Computed values

erbium silver telluride (ErAgTe₂) in P4̄2₁m
functional: HSE06
remark: 4f levels left out
calculated smallest direct band-gap energy E_g,dir: 1.48 eV
calculated band gap with SOC: 1.37 eV